Simulation summary

Within r2SCAN+rVV10, TaFe$_{2}$S$_{3}$ in P2$_{1}$/m, monoclinic is found to have an exfoliation energy per unit area of 20.9 meV/Å², an energy per atom required to isolate a layer from the bulk of 63 meV atom⁻¹, an exfoliation energy from a more stable stacking of 21.3 meV/Å², a single-layer electronic density of states at the Fermi energy of 0.21 per eV per atom and an energy overlap between the valence and conduction bands of a single layer of 0.31 eV.
BiYbCl$_{6}$ in C2, monoclinic was studied in r2SCAN+rVV10, where its exfoliation energy per unit area equals 9.9 meV/Å², its energy per atom required to isolate a layer from the bulk equals 50 meV atom⁻¹ and its monolayer IP equals 7.99 eV.
Within r2SCAN+rVV10, CrPd$_{2}$Te$_{6}$ in C2/m, monoclinic is found to have an exfoliation energy per unit area of 24.9 meV/Å², an energy per atom required to isolate a layer from the bulk of 111 meV atom⁻¹, an exfoliation energy from a more stable stacking of 31.1 meV/Å², a single-layer electronic density of states at the Fermi energy of 0.19 per eV per atom and a monolayer WF of 5.06 eV.
VMnTe$_{4}$ in P2/m, monoclinic was studied in r2SCAN+rVV10, where its exfoliation energy per unit area equals 22.4 meV/Å², its energy per atom required to isolate a layer from the bulk equals 92 meV atom⁻¹, its exfoliation energy from a more stable stacking equals 23.8 meV/Å², its single-layer electronic density of states at the Fermi energy equals 0.30 per eV per atom and its monolayer WF equals 5.10 eV.
Within r2SCAN+rVV10, CoFeTe4 in P2/m, monoclinic is found to have an exfoliation energy per unit area of 27.8 meV/Å², an energy per atom required to isolate a layer from the bulk of 117 meV atom⁻¹, an exfoliation energy without layer relaxation of 38.6 meV/Å², a single-layer electronic density of states at the Fermi energy of 0.43 per eV per atom and a monolayer WF of 4.89 eV.
Within r2SCAN+rVV10, BaNiSi in P4/nmm is found to have an exfoliation energy per unit area of 40.8 meV/Å², an energy per atom required to isolate a layer from the bulk of 109 meV atom⁻¹, a single-layer electronic density of states at the Fermi energy of 0.99 per eV per atom, a monolayer WF of 2.55 eV and a monolayer thickness excluding van der Waals radii of 5.44 angstrom.
Within r2SCAN+rVV10, Ge5Te6 in R-3m is found to have an exfoliation energy per unit area of 22.3 meV/Å², an energy per atom required to isolate a layer from the bulk of 29 meV atom⁻¹, a single-layer electronic density of states at the Fermi energy of 0.56 per eV per atom, a monolayer WF of 4.93 eV and a monolayer thickness excluding van der Waals radii of 17.69 angstrom.
LiBNH5 in Pbca was studied in r2SCAN+rVV10, where its exfoliation energy per unit area equals 19.2 meV/Å², its energy per atom required to isolate a layer from the bulk equals 21 meV atom⁻¹, its monolayer IP equals 5.15 eV and its monolayer electron affinity equals 0.69 eV.
Within r2SCAN+rVV10, NaSeBr$_{4}$ in P$\bar{1}$, triclinic is found to have an exfoliation energy per unit area of 11.8 meV/Å², an energy per atom required to isolate a layer from the bulk of 58 meV atom⁻¹, a monolayer IP of 6.65 eV and a monolayer electron affinity of 6.18 eV.
CrGeSe$_{4}$ in C2/m, monoclinic was studied in r2SCAN+rVV10, where its exfoliation energy per unit area equals 20.4 meV/Å², its energy per atom required to isolate a layer from the bulk equals 75 meV atom⁻¹, its exfoliation energy from a more stable stacking equals 21.6 meV/Å², its single-layer electronic density of states at the Fermi energy equals 0.36 per eV per atom and its monolayer WF equals 6.10 eV.
Within r2SCAN+rVV10, CaCe2Br6 in C2/m is found to have an exfoliation energy per unit area of 11.2 meV/Å², an energy per atom required to isolate a layer from the bulk of 56 meV atom⁻¹, a monolayer IP of 4.26 eV and a monolayer electron affinity of 3.72 eV.
Within r2SCAN+rVV10, Zr2Te2Se in P-3m1 is found to have an exfoliation energy per unit area of 21.3 meV/Å², an energy per atom required to isolate a layer from the bulk of 57 meV atom⁻¹, an exfoliation energy from a more stable stacking of 22.0 meV/Å², a single-layer electronic density of states at the Fermi energy of 0.38 per eV per atom and a monolayer WF of 4.88 eV.
Within r2SCAN+rVV10, YBrF$_{2}$ in R$\bar{3}$m, rhombohedral is found to have an exfoliation energy per unit area of 13.2 meV/Å², an energy per atom required to isolate a layer from the bulk of 22 meV atom⁻¹, a monolayer IP of 7.99 eV, a monolayer electron affinity of 2.48 eV and a monolayer thickness excluding van der Waals radii of 7.26 angstrom.
Within r2SCAN+rVV10, Y$_{4}$As$_{3}$ in R$\bar{3}$m, rhombohedral is found to have an exfoliation energy per unit area of 111.0 meV/Å², an energy per atom required to isolate a layer from the bulk of 228 meV atom⁻¹, a single-layer electronic density of states at the Fermi energy of 0.27 per eV per atom, a monolayer WF of 3.33 eV and a net magnetic moment of the monolayer of 2.09 μB per formula unit.
Within r2SCAN+rVV10, NiSe$_{5}$ in Cmmm, orthorhombic is found to have an exfoliation energy per unit area of 22.3 meV/Å², an energy per atom required to isolate a layer from the bulk of 71 meV atom⁻¹, an exfoliation energy from a more stable stacking of 24.0 meV/Å², a single-layer electronic density of states at the Fermi energy of 0.26 per eV per atom and a monolayer WF of 4.85 eV.
Li$_{3}$PoO$_{4}$H in P2$_{1}$/m, monoclinic was studied in r2SCAN+rVV10, where its exfoliation energy per unit area equals 36.0 meV/Å², its energy per atom required to isolate a layer from the bulk equals 70 meV atom⁻¹ and its exfoliation energy without layer relaxation equals 45.5 meV/Å².
Within r2SCAN+rVV10, Ta$_{4}$PdCo$_{2}$S$_{12}$ in C2/m, monoclinic is found to have an exfoliation energy per unit area of 21.9 meV/Å², an energy per atom required to isolate a layer from the bulk of 66 meV atom⁻¹ and a monolayer IP of 5.98 eV.
Within r2SCAN+rVV10, C$_{10}$H$_{8}$Er$_{2}$N$_{4}$O$_{14}$S in C2/c, monoclinic (remark: 4f levels left out) is found to have an exfoliation energy per unit area of 46.5 meV/Å², an energy per atom required to isolate a layer from the bulk of 50 meV atom⁻¹, a monolayer IP of 6.15 eV and a monolayer electron affinity of 2.28 eV.
Sn$_{2}$TeBr$_{2}$ in R$\bar{3}$m, rhombohedral was studied in r2SCAN+rVV10, where its exfoliation energy per unit area equals 12.6 meV/Å², its energy per atom required to isolate a layer from the bulk equals 42 meV atom⁻¹, its exfoliation energy from a more stable stacking equals 12.9 meV/Å² and its monolayer IP equals 5.96 eV.
IrTeSe$_{4}$ in C2/m, monoclinic was studied in r2SCAN+rVV10, where its exfoliation energy per unit area equals 23.1 meV/Å², its energy per atom required to isolate a layer from the bulk equals 99 meV atom⁻¹, its single-layer electronic density of states at the Fermi energy equals 0.67 per eV per atom, its monolayer WF equals 5.11 eV and its monolayer thickness excluding van der Waals radii equals 3.04 angstrom.
V$_{3}$SCl$_{7}$ in Cm, monoclinic was studied in r2SCAN+U+rVV10, where its exfoliation energy per unit area equals 14.0 meV/Å², its energy per atom required to isolate a layer from the bulk equals 53 meV atom⁻¹, its vacuum level shift ΔE$_{vac}$ across the layer equals 0.22 eV, its monolayer thickness excluding van der Waals radii equals 2.79 angstrom and its interlayer spacing in the crystal equals 5.75 angstrom.
TaSe$_{2}$ in P6$_{3}$/mmc, hexagonal was studied in r2SCAN+rVV10, where its exfoliation energy per unit area equals 22.1 meV/Å², its energy per atom required to isolate a layer from the bulk equals 76 meV atom⁻¹ and its monolayer IP equals 5.69 eV.
Within r2SCAN+rVV10, Y$_{2}$CBr$_{2}$ in P$\bar{3}$m1, trigonal is found to have an exfoliation energy per unit area of 14.8 meV/Å², an energy per atom required to isolate a layer from the bulk of 36 meV atom⁻¹, an exfoliation energy from a more stable stacking of 15.0 meV/Å² and a monolayer IP of 5.88 eV.
HfFeCl$_{6}$ in C2/c, monoclinic was studied in r2SCAN+U+rVV10, where its exfoliation energy per unit area equals 11.8 meV/Å², its energy per atom required to isolate a layer from the bulk equals 50 meV atom⁻¹ and its monolayer IP equals 7.18 eV.
Within r2SCAN+rVV10, CrSbSe3 in P21/m is found to have an exfoliation energy per unit area of 17.9 meV/Å², an energy per atom required to isolate a layer from the bulk of 46 meV atom⁻¹ and an exfoliation energy from a more stable stacking of 18.8 meV/Å².
Within r2SCAN+rVV10, CrSe$_{2}$ in R3m, rhombohedral is found to have an exfoliation energy per unit area of 21.3 meV/Å², an energy per atom required to isolate a layer from the bulk of 67 meV atom⁻¹, a monolayer IP of 5.95 eV and a monolayer electron affinity of 5.43 eV.
Ti$_{5}$P$_{2}$Te$_{4}$ in R$\bar{3}$m, rhombohedral was studied in r2SCAN+rVV10, where its exfoliation energy per unit area equals 23.4 meV/Å², its energy per atom required to isolate a layer from the bulk equals 25 meV atom⁻¹, its exfoliation energy from a more stable stacking equals 24.1 meV/Å², its single-layer electronic density of states at the Fermi energy equals 0.30 per eV per atom and its monolayer WF equals 5.20 eV.
Within r2SCAN+rVV10, In$_{2}$Mg$_{2}$Se$_{4}$S in P$\bar{3}$m1, trigonal is found to have an exfoliation energy per unit area of 16.0 meV/Å², an energy per atom required to isolate a layer from the bulk of 24 meV atom⁻¹, a monolayer IP of 5.57 eV, a monolayer electron affinity of 4.00 eV and a monolayer thickness excluding van der Waals radii of 13.16 angstrom.
Within r2SCAN+rVV10, BeCN2 in Cm is found to have an exfoliation energy per unit area of 22.0 meV/Å², an energy per atom required to isolate a layer from the bulk of 62 meV atom⁻¹, a monolayer IP of 4.85 eV and a monolayer electron affinity of 2.05 eV.
ordered Hf$_{0.5}$Zr$_{0.5}$Se$_{3}$ in Pm, monoclinic was studied in r2SCAN+rVV10, where its exfoliation energy per unit area equals 20.8 meV/Å², its energy per atom required to isolate a layer from the bulk equals 53 meV atom⁻¹ and its vacuum level shift ΔE$_{vac}$ across the layer equals 0.07 eV.
Within r2SCAN+rVV10, CuC$_{3}$NH$_{4}$I in P$\bar{1}$, triclinic is found to have an exfoliation energy per unit area of 14.3 meV/Å², an energy per atom required to isolate a layer from the bulk of 26 meV atom⁻¹ and a monolayer IP of 4.51 eV.
Within r2SCAN+rVV10, CuSr in R$\bar{3}$m, rhombohedral is found to have an exfoliation energy per unit area of 46.8 meV/Å², an energy per atom required to isolate a layer from the bulk of 185 meV atom⁻¹, a single-layer electronic density of states at the Fermi energy of 0.65 per eV per atom, a monolayer WF of 3.00 eV and a monolayer thickness excluding van der Waals radii of 3.92 angstrom.